crystal; space group; case; theory; m_e* [m_e]
Cu₂CsP; I4₁/amd, #141; under 2 GPa; r²SCAN; 0.38
HgAg₂SiS₄; Pmn2₁, #31; -; WC; 0.15